Calculated properties

## CuPt-type GaInP$_{2}$, (11$\bar{2}$0) surface, 6.0 Å film
rSCAN results
computed lowest direct bandgap: 0.947 eV
observed: bulk GaInP2 (R3m): band gap = 1.8 eV (spontaneously ordered sample, approximate value)